InSb (F-43m) with Bi on 1.56% of the Sb sites (2.3×10²⁰ cm⁻³), periodic array of neutral dopants, at the undoped r2SCAN+rVV10 lattice, site symmetry -43m
functional: DFT-r2SCAN
remark: not checked against measurements
average distance from Bi to its nearest neighbors: 2.880 Å
Bi off-centering distance: 0.00 Å
average distance from the original host atom to its nearest neighbors before substitution: 2.824 Å